DFT results

Q: What does r²SCAN give for Na2Ca3B5O8(SO4)2(OH)2Cl (C2/c)?
A: The average partial charge on sodium by Bader partitioning is 0.91 e, the average partial charge on calcium by Bader partitioning is 1.68 e, the average partial charge on hydrogen by Bader partitioning is 0.61 e, the average partial charge on boron by Bader partitioning is 2.43 e, the average partial charge on sulfur by Bader partitioning is 4.09 e and the average partial charge on chlorine by Bader partitioning is -0.79 e.

Q: What does r²SCAN give for AgAu$_6$Zn$_2$ (C2/m)?
A: The average partial charge on silver by Bader partitioning is 0.17 e, the average partial charge on gold by Bader partitioning is -0.25 e and the average partial charge on zinc by Bader partitioning is 0.67 e.